Experiment gives VC (Fm-3m) a band gap of 0 eV (NaCl type, a metal, no gap). cubic VC was studied in AM05, where its theoretical E_gap equals 0.00 eV. Within DFT-PBE, Bi₂O₂Se(101) (I4/mmm, no. 139) (film 11.0 angstroms in thickness) is found to have a theoretical E_gap of 1.44 eV.